| crystal | symmetry | functional | result |
|---|---|---|---|
| Mo1 N3 Sc1 | Cmcm, orthorhombic | GGA-PBEsol | mean electron effective mass 0.69 electron masses |
| RbNa2LaI6 | R3 | SevenNet-l3i5+D3(BJ) (machine-learned potential) | shear modulus (Hill average) 3.39 GPa; Young's modulus (Hill average) 9.39 GPa; elastic constant C11 19.17 GPa; elastic constant C12 13.34 GPa; elastic constant C13 10.51 GPa; elastic constant C33 16.18 GPa |